## CdO₈Sn₇ (space group P4mm, tetragonal), Au dopant on a Sn site (site 1 of 7), 1 in every 14 substituted
HISS results
remark: doubtful: the cells may differ in a second way, such as a distortion that only some of them made, so their differences needn't come from the stated change
density of states within about 0.4 eV of the Fermi level: 0.062 states/eV per atom